PBEsol predicts that Mn2Ir4InAl in P4/mmm has a bulk elastic modulus of 235 GPa.

PBEsol predicts that the Cu-Ni-Sn compound Cu2NiSn3 in Cmmm has a bulk elastic modulus of 100 GPa.

PBEsol predicts that C4FeN6 in P4_2/mnm has a bulk elastic modulus of 72 GPa.

CHGNet 0.3.0 (machine-learned potential) gives B2NiO6Si in R-3 a bulk elastic modulus of 147 GPa.

HSE06 gives the Eu-Ca-Sn compound EuCa2Sn4 in Immm a bulk elastic modulus of 37 GPa.

PBEsol gives the Mo-Co-Cu compound MoCo2Cu in I4/mmm a bulk elastic modulus of 263 GPa.

PET-OMat-S (machine-learned potential) predicts that Ga2AlTe4 (gallium aluminum telluride) in Aem2 has a bulk elastic modulus of 23 GPa.

r²SCAN gives KAuCdSe2 (potassium gold cadmium selenide) in P2/c a bulk elastic modulus of 22 GPa.